Computed values

At the harmonic transition-state theory on r2SCAN+rVV10//rev-vdW-DF2 level, the reaction Mo((CH3)3CN)(N(CH3)2)2* → Mo(N(CH3)2)2* + (CH3)3CN* on Mo(321) (remark: the same calculation in rev-vdW-DF2 missed its lab check on barriers) shows a log10 of the forward rate constant in s⁻¹ (200 °C) of 8.9, a log10 of the forward rate constant in s⁻¹ (300 °C) of 9.5, a log10 of the forward rate constant in s⁻¹ (400 °C) of 10.0 and a log10 of the backward rate constant in s⁻¹ (300 °C, per site at unit coverages) of 1.0.